Computed values

Crystal  System  Method  Remark  WF [eV]
AlCuAsI  ultrathin sheet  DFT (PBEsol)  doubtful  4.24
TaTeSe  ultrathin sheet  r2SCAN+rVV10  -  5.19